Calculated properties

monoclinic Al₄Cu₂NbW (C2) was studied in DFT (r2SCAN), where its mean distance from the W site to its 12 nearest neighbours equals 2.743 Å.